Simulation summary

otherwise adsorbate-free InAs(110) surface, reaction PH2* → PH* + H* (decomposition of an adsorbed fragment; the group's H moves to a surface As atom that is three or more bonds from its site) at two bonded surface atoms (In-PH2 and As-H), 1.57 nm² cell | r2SCAN+rVV10 (remark: the surface rearranged as it relaxed) | Bader partial charge of the reacting indium atom at the transition state 0.82 e | Bader partial charge of the reacting phosphorus atom at the transition state 0.01 e | Bader partial charge of the reacting hydrogen atom at the transition state -0.03 e